Relaxed structures from a DFT study of the gas-phase ligand exchange ScCl3 + Ga(CH3)3 → Sc(CH3)Cl2 + Ga(CH3)2Cl

They can include metastable forms and fragments. Learned potentials proposed many of the starting structures.

An intermediate (3 C, 3 Cl, 1 Ga, 9 H and 1 Sc atoms, singlet), relaxed in ωB97X-D3(BJ):
17
pbc="F F F"
Sc -2.256 0.179 0.508
Cl -0.949 2.147 0.283
Cl -3.365 0.049 2.499
Cl -3.455 -0.319 -1.367
Ga 0.637 0.323 -0.18
C 2.088 0.704 1.077
H 1.704 0.797 2.105
H 2.598 1.643 0.816
H 2.84 -0.102 1.064
C 0.597 0.234 -2.136
H 1.053 1.131 -2.581
H 1.156 -0.645 -2.498
H -0.436 0.154 -2.507
C -0.512 -1.266 0.623
H -0.798 -1.286 1.694
H -1.271 -1.823 0.03
H 0.37 -1.921 0.571
